{"compound": "OH-terminated amorphous SiO2 (4.1 OH nm⁻²)", "system": "S atom (in a molecule with no bond to the surface; bonded to H and C; accepting 2 H bonds from O) of intact adsorbed BuSH, adsorbed at an areal density of 0.69/nm²", "method": "PBEsol ΔSCF on r2SCAN+rVV10 geometries", "remark": "not checked against measurements; one small patch, and a learned potential made the glass; the surface is metastable, as it has a lower form", "core-level S 2p3/2 binding-energy shift (relative to S bonded to H and C in gaseous BuSH) [eV]": 0.50}
{"compound": "low-density a-InGaZnO4 model with ρ = 4.75 g·cm⁻³", "system": "O atom (bonded to 1 In and 2 Zn; 3.53 Å from the defect) at an O vacancy holding one H (charge -1; as H on metal; the missing O was bonded to 2 In and 1 Ga; nearest metals Ga at 1.9 Å, In at 2.0 Å, In at 3.1 Å, Zn at 3.1 Å and In at 3.8 Å)", "method": "HSE06 on r2SCAN geometries", "remark": "such values missed their lab check; a learned potential made the glass; it may ionize in a larger cell; metals trap two of the electrons, and in HSE06 such forms are almost never as stable as charge +1", "quadrupole coupling C_Q of ¹⁷O [MHz]": 4.55}
{"compound": "Ti4 cluster on Ru(0001)", "system": "unreacted adsorbed state", "method": "r2SCAN+rVV10", "remark": "this method missed its lab check", "energy of the heaped or upright form less the flat-lying form [eV]": 3.48}
{"compound": "Si(100)-(2×1), with one F on each dimer atom", "system": "etch step (*Ge)(*Si)(*SiF)SiF + HF(g) → (*Si)(*SiF)SiF2 + *GeH (HF breaking the Si-Ge back bond; Ge in place of one of the site's Si neighbours), 1.18 nm² cell", "method": "r2SCAN+rVV10", "length of the new Si-F bond in the product [Å]": 1.59, "length of the new Ge-H bond in the product [Å]": 1.54}
{"compound": "alpha-alumina", "system": "S at the O position", "method": "DD-RSH-CAM", "distance from the S atom to its nearest neighbour, O (charge +4) [Å]": 1.58, "displacement of the S atom from the lattice site (charge +4) [Å]": 1.29, "distance from the S atom to its nearest neighbour, O (charge +2) [Å]": 1.68, "displacement of the S atom from the lattice site (charge +2) [Å]": 0.41, "distance from the S atom to its nearest neighbour, Al (charge 0) [Å]": 2.10, "displacement of the S atom from the lattice site (charge 0) [Å]": 0.12}
{"compound": "Na–Cr pair (neutral atoms, isolated)", "system": "lowest-lying state found, central collision (b = 0), energy in the centre-of-mass frame", "method": "scalar-relativistic CCSD(T)", "remark": "not checked against measurements; less sure, as one determinant describes the pair poorly", "distance of closest approach (at 1 eV) [Å]": 1.941}
{"compound": "ferroelectric orthorhombic hafnium oxide", "system": "Cu at an interstitial site, in the energetically most favorable arrangement on its migration route", "method": "GGA-PBEsol", "remark": "not checked against measurements", "relaxation volume (charge +1, Fermi level at the valence band top) [Å³]": 8.5, "relaxation volume (charge +1, Fermi level at the conduction band bottom) [Å³]": 10.3}